InGaScAl<sub>3</sub>N<sub>6</sub> (Cm, monoclinic)
functional: LAK
remark: doubtful: it includes the strain energy of another functional's geometry
enthalpy of mixing ΔH<sub>mix</sub> from the Cm end members InGaAl<sub>4</sub>N<sub>6</sub> and InGaSc<sub>4</sub>N<sub>6</sub>: 14.88 meV per atom